{"compound": "CH2CH(CH2)O(ads) → CH2CH(CH)O(ads) + H(ads) on the Ir(211) surface", "method": "harmonic transition-state theory on RPBE//rev-vdW-DF2", "log10 of the forward rate constant in s⁻¹ (200 °C)": 1.2, "log10 of the forward rate constant in s⁻¹ (300 °C)": 3.2, "log10 of the forward rate constant in s⁻¹ (400 °C)": 4.7, "log10 of the backward rate constant in s⁻¹ (300 °C, per site at unit coverages)": 3.6}
{"compound": "decomposition of adsorbed CHCHCCC to adsorbed CHCHC and adsorbed C2 on Ni/Si-terminated NiSi(111)", "method": "harmonic transition-state theory on optB88-vdW//rev-vdW-DF2", "remark": "the same calculation in rev-vdW-DF2 missed its lab check on barriers; the surface itself rearranges", "log10 of the forward rate constant in s⁻¹ (200 °C)": -4.4, "log10 of the forward rate constant in s⁻¹ (300 °C)": -1.2, "log10 of the forward rate constant in s⁻¹ (400 °C)": 1.0, "log10 of the backward rate constant in s⁻¹ (300 °C, per site at unit coverages)": -2.5}
{"compound": "dissociation of adsorbed Al(CH3)I2 into adsorbed Al(CH3)I and I on the Al/Sc-terminated Al3Sc(111) surface", "method": "harmonic transition-state theory on RPBE//rev-vdW-DF2", "log10 of the forward rate constant in s⁻¹ (200 °C)": 12.1, "log10 of the forward rate constant in s⁻¹ (300 °C)": 12.2, "log10 of the forward rate constant in s⁻¹ (400 °C)": 12.2, "log10 of the backward rate constant in s⁻¹ (300 °C, per site at unit coverages)": 10.2, "log10 of the reaction probability per collision from the gas (300 °C)": 0.0}
{"compound": "formation of SiF* and an adsorbed hydrogen atom from SiHF* on silicon-terminated C49-type TiSi2(021) (Miller indices for a < c < b)", "method": "harmonic transition-state theory on r2SCAN+rVV10//rev-vdW-DF2", "remark": "the same calculation in rev-vdW-DF2 missed its lab check on barriers", "log10 of the forward rate constant in s⁻¹ (200 °C)": 10.1, "log10 of the forward rate constant in s⁻¹ (300 °C)": 10.6, "log10 of the forward rate constant in s⁻¹ (400 °C)": 11.0, "log10 of the backward rate constant in s⁻¹ (300 °C, per site at unit coverages)": 5.8}
{"compound": "BF2(ads) → BF(ads) + F(ads) on the Mo(110) surface", "method": "harmonic transition-state theory on optB88-vdW//rev-vdW-DF2", "remark": "the same calculation in rev-vdW-DF2 missed its lab check on barriers", "log10 of the forward rate constant in s⁻¹ (200 °C)": 9.6, "log10 of the forward rate constant in s⁻¹ (300 °C)": 10.1, "log10 of the forward rate constant in s⁻¹ (400 °C)": 10.5, "log10 of the backward rate constant in s⁻¹ (300 °C, per site at unit coverages)": 5.8}
{"compound": "surface reaction Al(N(CH3)2)2I(ads) → Al(N(CH3)2)2(ads) + I(ads) on aluminum-terminated γ-TiAl(110)", "method": "harmonic transition-state theory on r2SCAN+rVV10//rev-vdW-DF2", "remark": "the same calculation in rev-vdW-DF2 missed its lab check on barriers; the slab's lower magnetic state isn't used", "log10 of the forward rate constant in s⁻¹ (200 °C)": 9.9, "log10 of the forward rate constant in s⁻¹ (300 °C)": 10.4, "log10 of the forward rate constant in s⁻¹ (400 °C)": 10.7, "log10 of the backward rate constant in s⁻¹ (300 °C, per site at unit coverages)": 11.0, "log10 of the reaction probability per collision from the gas (300 °C)": 0.0}
{"compound": "SiH3F(a) → SiH3(a) + F(a) on the Si-terminated (112) face of the tetragonal polymorph of WSi2", "method": "harmonic transition-state theory on rev-vdW-DF2", "remark": "this method missed its lab check on barriers", "log10 of the forward rate constant in s⁻¹ (200 °C)": 5.2, "log10 of the forward rate constant in s⁻¹ (300 °C)": 6.2, "log10 of the forward rate constant in s⁻¹ (400 °C)": 6.9, "log10 of the backward rate constant in s⁻¹ (300 °C, per site at unit coverages)": -4.0, "log10 of the reaction probability per collision from the gas (300 °C)": -6.4}
{"compound": "cyclo[C(CHC)CCHCHCH](ads) → cyclo[C(CHC)CCCHCH](ads) + H(ads) over Al-terminated RuAl (100)", "method": "harmonic transition-state theory on optB88-vdW//rev-vdW-DF2", "remark": "the same calculation in rev-vdW-DF2 missed its lab check on barriers", "log10 of the forward rate constant in s⁻¹ (200 °C)": -2.9, "log10 of the forward rate constant in s⁻¹ (300 °C)": 0.1, "log10 of the forward rate constant in s⁻¹ (400 °C)": 2.2, "log10 of the backward rate constant in s⁻¹ (300 °C, per site at unit coverages)": 1.6}
{"compound": "CCHCH(O)CH2CC(ads) → CCCH2CH(O)CC(ads) + H(ads) on the W(110) surface", "method": "harmonic transition-state theory on rev-vdW-DF2", "remark": "this method missed its lab check on barriers", "log10 of the forward rate constant in s⁻¹ (200 °C)": 5.5, "log10 of the forward rate constant in s⁻¹ (300 °C)": 6.9, "log10 of the forward rate constant in s⁻¹ (400 °C)": 7.9, "log10 of the backward rate constant in s⁻¹ (300 °C, per site at unit coverages)": 4.2}
{"compound": "Si2* → 2 Si* on Rh(211)", "method": "harmonic transition-state theory on RPBE//rev-vdW-DF2", "remark": "an adsorbate's atoms are at most weakly bonded to each other; the barrier may be too low, as DFT didn't follow the whole path", "log10 of the forward rate constant in s⁻¹ (200 °C)": 6.8, "log10 of the forward rate constant in s⁻¹ (300 °C)": 7.9, "log10 of the forward rate constant in s⁻¹ (400 °C)": 8.6}
{"compound": "surface reaction Ti(N(CH3)2)2Cl2(ads) + AlCl3(ads) → Ti(N(CH3)2)2Cl(ads) + AlCl4(ads) on aluminum-terminated Al3Ti(110)", "method": "harmonic transition-state theory on r2SCAN+rVV10//rev-vdW-DF2", "remark": "the same calculation in rev-vdW-DF2 missed its lab check on barriers; further bonds break past the saddle", "log10 of the forward rate constant in s⁻¹ (200 °C, per site at unit coverages)": 5.5, "log10 of the forward rate constant in s⁻¹ (300 °C, per site at unit coverages)": 6.9, "log10 of the forward rate constant in s⁻¹ (400 °C, per site at unit coverages)": 7.8, "log10 of the backward rate constant in s⁻¹ (300 °C, per site at unit coverages)": 9.9}
{"compound": "Mo(OH)Cl4_ads + H_ads → MoCl4_ads + H2O_ads on the Si termination of hexagonal MoSi2(10-11)", "method": "harmonic transition-state theory on RPBE//rev-vdW-DF2", "remark": "the surface itself rearranges; the saddle is only one stage's, and another may be higher; DFT didn't follow the whole path", "log10 of the forward rate constant in s⁻¹ (200 °C, per site at unit coverages)": -7.1, "log10 of the forward rate constant in s⁻¹ (300 °C, per site at unit coverages)": -3.5, "log10 of the forward rate constant in s⁻¹ (400 °C, per site at unit coverages)": -1.1, "log10 of the backward rate constant in s⁻¹ (300 °C, per site at unit coverages)": 2.2}